First-principles data

## SiC in P3m1
HSE results
computed direct band gap: 3.34 eV
experimental value: SiC (cubic, F-43m): smallest direct gap 6.0 eV (300 K)

## SrGaSbO in P63mc
HSE results
computed direct band gap: 1.96 eV
bandgap calculated with spin–orbit coupling (SOC): 1.34 eV

## CeTbSe3 in R3c
HSE results
remark: 4f levels left out
computed direct band gap: 3.18 eV
bandgap calculated with spin–orbit coupling (SOC): 2.86 eV

## LiMgSn2Ta3WO16 in P-421m
HSE results
computed direct band gap: 4.06 eV